Computed values

[DD-r2SCAN] wurtzite AlN in P63mc, Hf on Al's site, net spin 0 μB at charge +1 and 1 μB at charge 0 (remark: such barriers missed their lab check, and real ones can be far lower): Marcus electron-capture barrier, q = +1 = 0.01 eV
[hybrid DFT (HSE06)] ZrHfO4 in Pc, C_O-H_i associate, O site, 1 Hf + 2 Zr neighbours at a mean 2.11 Å, net moment 0 μB at charge +1 and 1 μB at charge 0 (remark: a lower electronic state was found; one charge is never the lowest (negative U); the carrier changes its orbital on the way; one vibration describes it poorly; the host also self-traps holes; from an extrapolated curve; such barriers missed their lab check, and real ones can be far lower): Marcus barrier for valence-band hole capture by the 0 charge state = 0.01 eV